Calculations on BaHf2N3 (Immm) with DFT-r2SCAN yield an occupation n_5p per Ba atom of 5.9, a normalized first moment of the occupied Ba 5p projected density of states about EF of -13.74 eV, an occupation n_5d per Hf atom of 2.2, a normalized first moment of the occupied Hf 5d projected density of states about EF of -4.41 eV, an occupation n_2p per N atom of 4.2 and a normalized first moment of the occupied N 2p projected density of states about EF of -4.44 eV.
Calculations on TaMo5 (Cmmm) with DFT-r2SCAN yield an occupation n_5d per Ta atom of 3.9, a normalized first moment of the occupied Ta 5d projected density of states about EF of -2.64 eV, an occupation n_4d per Mo atom of 5.2 and a normalized first moment of the occupied Mo 4d projected density of states about EF of -2.76 eV.
Calculations on Rb3LiPtO4 (C2/c) with DFT-r2SCAN yield an occupation n_4p per Rb atom of 5.9, an occupied Rb 4p band centre relative to the VBM of -10.95 eV, an occupation n_5d per Pt atom of 7.7, an occupied Pt 5d band centre relative to the VBM of -4.23 eV, an occupation n_2p per O atom of 5.1 and an occupied O 2p band centre relative to the VBM of -2.70 eV.
With r²SCAN+rVV10, we obtain for Cs2TiBr2F4 (I4/mmm) an occupation n_5p per Cs atom of 6.0, an occupied Cs 5p band centre relative to the VBM of -6.11 eV, an occupation n_3d per Ti atom of 1.9, an occupied Ti 3d band centre relative to the VBM of -3.70 eV, an occupation n_4p per Br atom of 5.5 and an occupied Br 4p band centre relative to the VBM of -0.62 eV.
Calculations on BaFe2S3 (Pm) with DFT-r2SCAN yield an occupation n_5p per Ba atom of 6.0, an occupied Ba 5p band centre relative to the VBM of -13.26 eV, an occupation n_3d per Fe atom of 6.5, an occupied Fe 3d band centre relative to the VBM of -2.91 eV, an occupation n_3p per S atom of 5.0 and an occupied S 3p band centre relative to the VBM of -3.20 eV.
Calculations on TiMnRhPt (F-43m) with DFT-r2SCAN yield an occupation n_3d per Ti atom of 2.8, a normalized first moment of the occupied Ti 3d projected density of states about EF of -2.93 eV, an occupation n_3d per Mn atom of 5.5, a normalized first moment of the occupied Mn 3d projected density of states about EF of -3.42 eV, an occupation n_4d per Rh atom of 8.4 and a normalized first moment of the occupied Rh 4d projected density of states about EF of -3.19 eV.
Calculations on YSiO2N (Cmcm) with DFT-r2SCAN yield an occupation n_4d per Y atom of 1.1, an occupied Y 4d band centre relative to the VBM of -3.05 eV, an occupation n_3p per Si atom of 1.0, an occupied Si 3p band centre relative to the VBM of -4.39 eV, an occupation n_2p per O atom of 5.0 and an occupied O 2p band centre relative to the VBM of -3.11 eV.
Calculations on NaAgHgBr4 (Imma) with r²SCAN+rVV10 yield an occupation n_4d per Ag atom of 9.9, an occupied Ag 4d band centre relative to the VBM of -2.09 eV, an occupation n_5d per Hg atom of 10, an occupied Hg 5d band centre relative to the VBM of -6.23 eV, an occupation n_4p per Br atom of 5.6 and an occupied Br 4p band centre relative to the VBM of -2.17 eV.